With RPBE//rev-vdW-DF2, we obtain for splitting of CCC(C)CCHCO* into co-products CHCC(C)CC* and CO* on the (10-11) face of ruthenium (remark: not checked against measurements) a reaction energy (each species adsorbed separately) of -0.96 eV.
Calculations on the reaction Hf(NMe2)4 → C8H23HfN4* + H* (by C-H scission; Hf(NMe2)4 = tetrakis(dimethylamido)hafnium) at a full inhibitor layer of acetylacetone (enol) (bound by Hacac → C5H7O2* + ½ H2; 3.3 per nm²) on clean Mo(110) (surface cell area 1.54 nm²) with optB88-vdW//r2SCAN+rVV10 (remark: not checked against measurements; a product has no bond to the surface, and might desorb) yield a reaction energy (from the separated reactants to the adsorbed products) of 0.27 eV.
With HSE06-D3(BJ)//r2SCAN+rVV10, we obtain for the reaction SiH2* → SiH* + H* (decomposition of an adsorbed fragment; the group's H moves to a surface Si atom that is bonded to its site) bridging neighbouring atoms of two dimers in one row (Si and Si) on otherwise clean 2×1-reconstructed Si(001) under an in-plane strain of −1.5% (2.29 nm² supercell) (remark: not checked against measurements) a reaction energy (to the product, at the best site found) of -0.35 eV.
Calculations on the reaction Mo(N(CH3)2)(NH2)* → Mo(N(CH3)2)* + NH2* on Mo/N-terminated β-Mo2N(001) with rev-vdW-DF2 (remark: this method puts whole depositions too far uphill) yield a reaction energy (each species adsorbed separately) of 0.90 eV.
Calculations on the reaction cyclo[CH(SiCl)CHCHCHCH]* → cyclo[CH(Si)CHCHCHCH]* + Cl* on Si-terminated C49-TiSi2(021) (axes a < c < b) with r2SCAN+rVV10//rev-vdW-DF2 (remark: not checked against measurements) yield a reaction energy (each species adsorbed separately) of -0.24 eV.
Calculations on the etch step *AlF2 + HF(g) → *AlF2-F + H (on 1 O) (HF splitting its H-F bond) on fluorinated α-Al2O3(0001), with 5.1 terminal F and 5.1 bridging F per nm² (1.37 nm² cell) with RPBE//r2SCAN+rVV10 (remark: not checked against measurements; other bonds change too; the product isn't quite the equation's) yield a reaction energy (from the separated reactants to the product) of 0.07 eV.
With r2SCAN+rVV10//rev-vdW-DF2, we obtain for the elementary step *BOC(CH3)(CHC(CH3)(O)) → *acac + *B over Ni(111) (acac: acetylacetonate) (remark: not checked against measurements) a reaction energy (each species adsorbed separately) of 0.79 eV.
Calculations on the reaction N-H* + PH3 → N-PH2* + H2 on amorphous Si3N4, surface groups: 4.3 NH2/nm² + 4.3 NH/nm² (surface cell area 1.16 nm²) with rev-vdW-DF2//r2SCAN+rVV10 (remark: not checked against measurements; its edge-sharing tetrahedra may be unusually reactive; one patch of a glass that a learned potential made; the slab has a lower form) yield a reaction energy (from the separated reactants to the adsorbed products) of 0.15 eV, a reaction energy (from the separated reactants to the separated products) of 0.24 eV and a desorption energy of the gaseous product of 0.09 eV.
With rev-vdW-DF2, we obtain for AlH3F(ads) → AlH2F(ads) + H(ads) on Al-terminated RuAl(100) (remark: this method puts whole depositions too far uphill) a reaction energy (each species adsorbed separately) of 0.61 eV.
Calculations on CF3C(O)CC(O)CF2O* dissociation to CF3C(O)CC(O)CFO* + F* at the (111) surface of copper with optB88-vdW//rev-vdW-DF2 (remark: not checked against measurements) yield a reaction energy (each species adsorbed separately) of -0.45 eV.
Calculations on the reaction Ru(dmbd)(CO)3 → C9H9O3Ru* + H* (by C-H scission; Ru(dmbd)(CO)3 = tricarbonyl(2,3-dimethylbutadiene)ruthenium) on bare Co(0001) (0.84 nm² cell) with RPBE//r2SCAN+rVV10 (remark: not checked against measurements) yield a reaction energy (from the separated reactants to the adsorbed products) of 0.22 eV.
Calculations on the reaction SiCl2CH3* → SiClCH3* + Cl* on Si-terminated IrSi(011) (axes b < a < c) with optB88-vdW//rev-vdW-DF2 (remark: not checked against measurements) yield a reaction energy (each species adsorbed separately) of -0.55 eV.
With optB88-vdW//rev-vdW-DF2, we obtain for the reaction Al(N(CH3)2)2(Me-amd)* → Al(N(CH3)2)2* + Me-amd* on Al-terminated θ-CuAl2(001) (Me-amd: N,N'-dimethylacetamidinate) (remark: this method puts whole depositions too far uphill) a reaction energy (each species adsorbed separately) of -0.32 eV.
Calculations on the reaction Ir(MeCp)(cod)* + O* → Ir(cod)* + cyclo[C(CH3)(O)CHCHCHCH]* on Ir(211) (cod: 1,5-cyclooctadiene) with r2SCAN+rVV10//rev-vdW-DF2 (remark: this method puts whole depositions too far uphill) yield a reaction energy (each species adsorbed separately) of -0.75 eV.
Calculations on the H-elimination step cyclo[CH(CH3)CH2CH2CH2CH2]* → cyclo[C(CH3)CH2CH2CH2CH2]* + H* on an Rh(211) slab with r2SCAN+rVV10//rev-vdW-DF2 (remark: not checked against measurements; the slab's lower magnetic state isn't used) yield a reaction energy (each species adsorbed separately) of -0.41 eV.
Calculations on the reaction Ti(CH3NCH2)(N(CH3)2)3* → Ti(N(CH3)2)3* + CH3NCH2* on Al-terminated Al3Ti(110) with r2SCAN+rVV10//rev-vdW-DF2 (remark: this method puts whole depositions too far uphill) yield a reaction energy (each species adsorbed separately) of -0.64 eV.
With PBE0-D3(BJ) on r2SCAN+rVV10 geometries, we obtain for the reaction Si-O + NH3 → Si-NH2 + H-O of one molecule with one Si-O bond in SiO2 (amorphous) (one typical bond, r = 1.61 Å, θ(Si–O–Si) = 158°, nearest neighbors of attacked Si: 4 O, of leaving O: 2 Si) (remark: the same calculation in r2SCAN+rVV10 missed its lab check on reaction energies; a learned potential made the glass) a reaction energy (from the free gas and the empty glass, negative if favourable) of 0.96 eV.
With optB88-vdW//rev-vdW-DF2, we obtain for the reaction MoOI4* → MoOI3* + I* on Si-terminated Mo3Si(110) (remark: this method puts whole depositions too far uphill) a reaction energy (each species adsorbed separately) of -1.08 eV.
Calculations on the cleavage of one H atom from adsorbed CH3NH to form CH2NH* and H* on the Sc/Si termination of ScSi(010) (axes chosen so that c < a < b) with r2SCAN+rVV10//rev-vdW-DF2 (remark: not checked against measurements) yield a reaction energy (each species adsorbed separately) of 0.63 eV.
With HSE06-D3(BJ)//r2SCAN+rVV10, we obtain for the reaction H* + H* → H2(g) (recombinative desorption) at neighbouring atoms of two dimers in one row (Si-H and Si-H) on otherwise clean Ge(001)-(2×1) with a Si top layer (2.56 nm² supercell) (remark: not checked against measurements; a bare dimer is flat rather than buckled in some state; a state with two lone dangling bonds may have a lower, spin-polarized form) a reaction energy (to the separated products) of 1.85 eV and a reaction energy (to the adsorbed products, before desorption) of 2.03 eV.
With r2SCAN+rVV10//rev-vdW-DF2, we obtain for the reaction CCCC* → 2 C2* on Si-terminated tetragonal WSi2(112) (remark: not checked against measurements) a reaction energy (each species adsorbed separately) of 0.90 eV.
With r2SCAN+rVV10//rev-vdW-DF2, we obtain for CH3F* dissociation to CH3* + F* on the CoAl(110) surface exposing both Al and Co (remark: not checked against measurements; the slab's lower magnetic state isn't used) a reaction energy (each species adsorbed separately) of -1.94 eV.
With RPBE//rev-vdW-DF2, we obtain for the reaction Al(CH3)(Cp)* → Al(Cp)* + CH3* on Al/Rh-terminated RhAl(110) (remark: this method puts whole depositions too far uphill) a reaction energy (each species adsorbed separately) of -0.23 eV.
With r2SCAN+rVV10, we obtain for the reaction Hf(MeCp)2Me(OMe) → C14H19HfO* + H* (by C-H scission; Hf(MeCp)2Me(OMe) = methoxo(methyl)bis(methylcyclopentadienyl)hafnium) at a full inhibitor layer of ethanol (bound by EtOH → C2H5O* + ½ H2; 6.7 per nm²) on clean W(110) (surface cell area 1.48 nm²) (remark: not checked against measurements; a product has no bond to the surface, and might desorb; the inhibitors move aside, over an unknown barrier) a reaction energy (from the separated reactants to the adsorbed products) of 0.64 eV.
Calculations on the reaction SiHN(C(CH3)(NCH(CH3)2))(CH(CH3)2)* → iPr-amd* + SiH* on Ni/Si-terminated NiSi(010) (axes b < a < c) (iPr-amd: N,N'-diisopropylacetamidinate) with RPBE//rev-vdW-DF2 (remark: not checked against measurements) yield a reaction energy (each species adsorbed separately) of -0.69 eV.
Calculations on dissociation of adsorbed CNH into adsorbed NH and adsorbed C on the Si-terminated (112) surface of tetragonal MoSi2 with optB88-vdW//rev-vdW-DF2 (remark: not checked against measurements; the surface itself rearranges) yield a reaction energy (each species adsorbed separately) of -0.34 eV.
Calculations on the reaction H* + H* → H2(g) (recombinative desorption) at two neighbouring top atoms (Si-H and Si-H) on H-covered 4H-SiC(0001) (0.98 nm² supercell) with r2SCAN+rVV10 (remark: not checked against measurements; a structure isn't fully relaxed; its electronic state is in doubt) yield a reaction energy (to the adsorbed products, before desorption) of 3.14 eV and a desorption energy of the gaseous product of 0.03 eV.
Calculations on the reaction Ni(CH3CH(CH3)NCHCHNC(CH3)CH3)* → Ni* + CH3CH(CH3)NCHCHNC(CH3)CH3* on Al/Ni-terminated NiAl(110) with optB88-vdW//rev-vdW-DF2 (remark: this method puts whole depositions too far uphill) yield a reaction energy (each species adsorbed separately) of 0.36 eV.
Calculations on the reaction O-H* + Ru(tmm)(CO)3 → O-Ru(CO)3(tmm·H)* (Ru(tmm)(CO)3 = tricarbonyl(trimethylenemethane)ruthenium) at a full inhibitor layer of aniline (bound by aniline + OH* → C6H6N* + H2O; 2.7 per nm²), less one molecule per cell, on amorphous TiO2 with 4.1 OH/nm² (surface cell area 1.46 nm²) with optB88-vdW//r2SCAN+rVV10 (remark: not checked against measurements; one patch of a glass that a learned potential made) yield a reaction energy (from the separated reactants to the adsorbed products) of -1.15 eV.
Calculations on the reaction Si-CH3 + HCl → Si-Cl + CH4 of one molecule with one Si-CH3 bond in amorphous porous organosilicate (SiCOH) with a 2:3 molar ratio of methyl groups to silicon (Si27C18O45H54 structural model) (site selected as typical, Si–C distance 1.83 Å, first shell of 3 O and 1 C for the attacked Si, 3 H and 1 Si for the leaving C, Si–C–neighbor angles 110°, 111°, 111°) with r2SCAN+rVV10 (remark: this method missed its lab check on reaction energies; the glass is a bond-switching model) yield a reaction energy (from the free gas and the empty glass, with the by-product removed to the gas, negative if favourable) of -0.94 eV.
Calculations on the reaction C2H5* → H* + C2H4(g) (β-hydride elimination; the group's β H atom goes to a surface As atom that is bonded to its site) at the two atoms of one dimer (As-C2H5 and bare As) on otherwise clean GaAs(001)-c(4×4)β (for the centre dimer of a block in a cell of 1.28 nm²) with rev-vdW-DF2//r2SCAN+rVV10 (remark: not checked against measurements; other bonds change too) yield a reaction energy (to the separated products) of 1.62 eV, a reaction energy (to the adsorbed products, before desorption) of 1.49 eV and a desorption energy of the gaseous product of 0.13 eV.
Calculations on the reaction CH3Br* → CH3* + Br* on N/Ti-terminated TiN(100) with rev-vdW-DF2 (remark: not checked against measurements) yield a reaction energy (each species adsorbed separately) of -1.44 eV.